Computed values

r²SCAN (VASP) predicts that Sc substituting for Ga at an intrinsic stacking fault (ISF) on (111) in gallium monoarsenide (GaAs) in F-43m (charge 0, relative to its site in the bulk) (remark: not checked against measurements) has an E_site at d = 0.4 Å from the fault center (cation-face side, hexagonal layer) of -0.123 eV, a relative energy of the site in a hexagonally stacked layer 2.9 Å from the fault centre towards the anion-terminated face of -0.066 eV, a segregation energy in a cubic-stacked layer 3.7 Å from the fault centre towards the cation face of -0.065 eV and a segregation energy in a cubic-stacked layer 10.2 Å from the fault centre towards the cation face of -0.001 eV.
HSE06 on r²SCAN geometries (VASP) gives aluminum occupying the carbon site at a single Shockley fault with (3,1) stacking on the (0001) plane of carborundum (SiC) in P63mc (4H polytype, Zhdanov numbers counted towards the Si face, charge -1, relative to its cubic site in the bulk on the polar fault's lower-energy side) (remark: not checked against measurements; uncertain by about 0.005 eV from the potential step across the fault) a segregation energy in a cubic-stacked layer 0.9 Å from the fault centre towards the cation face of -0.099 eV and a site energy E_site in cubic (ABC) stacking at a distance of 1.6 Å from the central plane of the fault in the anion-face direction of 0.005 eV.
r²SCAN (VASP) predicts that interstitial platinum at an extrinsic stacking fault (ESF) on the (111) plane of elemental silicon (Si) in Fd-3m (charge 0, relative to its lowest site in the bulk) (remark: not checked against measurements) has an E_site at d = 0.0 Å from the fault center (next to 6 Si) of -0.020 eV, an E_site at d = 1.7 Å from the fault center (next to 6 Si) of -0.213 eV, an E_site at d = 3.1 Å from the fault center (next to 6 Si) of -0.193 eV and an E_site at d = 12.6 Å from the fault center (next to 6 Si) of 0.001 eV.
PBEsol on rescaled r²SCAN geometries (VASP) predicts that Al on Ge's site at the extrinsic stacking fault on (111) in Ge in Fd-3m (charge -1, relative to its site in the bulk) (remark: not checked against measurements) has a site energy at 1.2 Å from the fault center (cubic stacking) of 0.004 eV, a segregation energy in a hexagonally stacked layer 2.0 Å from the fault centre of 0.011 eV and a segregation energy in a hexagonally stacked layer 4.5 Å from the fault centre of 0.006 eV.
PBEsol on rescaled r²SCAN geometries (VASP) gives C substituting for P at an intrinsic stacking fault (ISF) on (111) in gallium monophosphide (GaP) in F-43m (charge -1, relative to its site in the bulk on the polar fault's lower-energy side) (remark: not checked against measurements; uncertain by about 0.005 eV from the potential step across the fault) a relative energy of the site in a hexagonally stacked layer 0.4 Å from the fault centre towards the anion-terminated face of 0.050 eV, an E_site at d = 2.8 Å from the fault center (cation-face side, hexagonal layer) of 0.034 eV and a segregation energy in a cubic-stacked layer 5.9 Å from the fault centre towards the cation face of 0.002 eV.